{"formula": "ZnInGaO4", "sg": "R3m", "case": "Sc on In's site, ordered model, neutral", "xc": "HSE06", "on-site force constant of Sc along the softest direction [eV/Å²]": 8.7, "middle eigenvalue of the on-site force-constant matrix of Sc [eV/Å²]": 15.8, "on-site IFC of Sc (stiffest axis) [eV/Å²]": 15.8}
{"formula": "the reaction Ru(tmm)(CO)3(g) + 11 O3(g) → Ru(s) + 4 CO2(g) + 3 CO(g) + 11 O2(g) + 3 H2O(g)", "case": "tmm: trimethylenemethane", "xc": "optB88-vdW//rev-vdW-DF2", "remark": "this method missed its lab check, putting depositions too far uphill", "electronic reaction energy ΔE_r [eV]": -35.79, "ΔG_rxn (200 °C, each gas at 1 bar) [eV]": -41.95, "ΔG_rxn (300 °C, each gas at 1 bar) [eV]": -43.25, "ΔG_rxn (400 °C, each gas at 1 bar) [eV]": -44.51}
{"formula": "diamond cubic Si", "sg": "Fd3̄m, No. 227", "case": "Te_{Si}–Fᵢ, charge +1, atom: Te with 4 Si at 2.60 to 2.87 Å, part of the defect", "xc": "r²SCAN ΔSCF", "remark": "such values missed their lab check, which had only other elements; one k-point can split like atoms by about 0.3 eV", "Te 3d core-level binding energy shift relative to substitutional Te on the Si site in charge state +2 [eV]": -0.65, "Te 3d initial-state CLS vs. Te_Si (q = +2) [eV]": -0.71, "final-state contribution to the Te 3d core-level shift relative to Te on the Si site in charge state +2 [eV]": 0.06}
{"formula": "aqueous [CrF2(H2O)3]", "case": "square pyramidal, quintet", "xc": "B3LYP-D4/C-PCM with 12 explicit outer waters", "average bond distance r(Cr–F) [Å]": 1.975, "average Cr–O_w bond distance [Å]": 2.201, "number of solute–outer water hydrogen bonds with the solute as donor": 6, "number of HOH···solute hydrogen bonds from the outer waters": 5}
{"formula": "rutile TiO₂ codoped with 1 Al_Ti and 1 F_O per 8 f.u.", "case": "lowest arrangement found, (110) film clamped to the lattice of MoO2, space group P1, the ideal rutile cell's axes a ≤ b, single domain at 0 K and fixed strain", "xc": "PBEsol", "remark": "the same calculation in r2SCAN+rVV10 missed its lab check; the cell is polar, so this may be a frozen ferroelectric's response; r2SCAN+rVV10 missed a lab check of how strain shifts anatase's soft mode; undoped rutile TiO2 comes out much too soft", "out-of-plane polarization change ΔP_⊥ under a field of 1 MV/cm applied in the softer sense [μC/cm²]": 5.24, "energy-storage density W at 1 MV/cm normal to the film in the softer sense [J/cm³]": 2.70}
{"formula": "Si–H bond-breaking reaction of the model silicon cluster SiH₂(SiH₃)-H with HF₂⁻ in water", "case": "3 further explicit waters, etchant at 1 mol/L, associative path", "xc": "r²SCAN-D4/SMD//B3LYP-D4", "remark": "this method missed its lab check; the change with temperature is unreliable", "log10(k_Eyring/s⁻¹) per bond at 80 °C with 1 mol/L etchant": 2.3}
{"formula": "ZnEt2 adsorbed on bare C54-TiSi2(001)", "case": "coverage 0.64 per nm², intact", "xc": "rev-vdW-DF2", "remark": "not checked against measurements; the thin slab distorts; the surface is metastable, as it has a lower form", "ΔE_ads (negative means binding) [eV]": -1.99}
{"formula": "SiO₂", "case": "O PKA, α-quartz structure, bonded to 2 Si, 180-atom cell at 0 K, kicked along [1 -0.75 -0.25 0.2], 66° from pointing at a bonded neighbour, on a line that passes 1.4 Å from the O atom 3.0 Å ahead", "xc": "r²SCAN molecular dynamics", "remark": "this method missed its lab check in oxides; may be off, as a trajectory didn't conserve energy well; from the kinematics of one head-on collision with a free atom", "E_min of H ions to transfer E_d (any surviving defect) [eV]": 73.5, "E_min of He ions to transfer E_d (any surviving defect) [eV]": 25.6, "E_min of B ions to transfer E_d (any surviving defect) [eV]": 17.0, "E_min of F ions to transfer E_d (any surviving defect) [eV]": 16.5, "E_min of Ar ions to transfer E_d (any surviving defect) [eV]": 20.1, "E_min of As ions to transfer E_d (any surviving defect) [eV]": 28.3}
{"formula": "monoclinic HfO₂", "sg": "P2₁/c, No. 14", "case": "Mo_{Hf} defect, charge +1, spin 1/2, about C1 symmetry, nucleus: Hf with 7 O at 2.04 to 2.28 Å, 3.4 Å from the atom with the most spin", "xc": "HSE06", "Voronoi spin population of the atom [electrons]": 0.004, "d-orbital spin population in the atom's PAW sphere [electrons]": 0.003}
{"formula": "Mo4 cluster adsorbed on clean alpha-Al₂O₃(0001)", "case": "lowest form found, unreacted with the surface", "xc": "HSE06+D3(BJ)//r²SCAN+rVV10", "remark": "the same calculation in r2SCAN+rVV10 missed its lab check; the program warned about an electronic state; the flat form isn't level", "per-atom dissociation energy of the supported cluster into isolated adatoms [eV]": 1.91, "average binding energy per atom of the supported cluster, free-atom reference (positive = bound) [eV]": 3.25, "dissociation energy into adsorbed 2-atom and 2-atom clusters [eV]": 2.59}
{"formula": "the reaction Rh(C2H4)2(acac)(g) + 3 H2O(g) → Rh(s) + 2 C2H4(g) + 5 CO(g) + 13/2 H2(g)", "case": "acac: acetylacetonate", "xc": "RPBE//rev-vdW-DF2", "remark": "this method missed its lab check, putting depositions too far uphill", "electronic reaction energy ΔE_r [eV]": 7.17, "ΔG_rxn (200 °C, each gas at 1 bar) [eV]": -0.75, "ΔG_rxn (300 °C, each gas at 1 bar) [eV]": -2.06, "ΔG_rxn (400 °C, each gas at 1 bar) [eV]": -3.37}
{"formula": "CH₃CH₂C(O)CHCHCCHCH* → CH₃CH₂C(O)CCHCCHCH* + H* on Mo(110)", "xc": "RPBE//rev-vdW-DF2", "remark": "not checked against measurements", "ΔE of reaction with adsorbates at infinite separation [eV]": -0.52}